| Crystal | Symmetry | Case | Theory | Remark | Surface energy [J/m²] |
|---|---|---|---|---|---|
| Hf6FeNi(100) slab | #139 | 11.2 Å film | PET-OMat-S (machine-learned potential) | - | 1.54 |
| SrHfB2C2(11-20) slab | #164 | 8.9 Å film | PET-MAD-S 1.6 (machine-learned potential) | - | 0.94 |
| LaUAs2(110) slab | #123 | 5.9 Å film | PBEsol+SOC | - | 0.86 |
| MgIr2Sn2(11-20) slab | #164 | 8.9 Å film | HSE | doubtful: it includes the strain energy of another functional's geometry | 1.17 |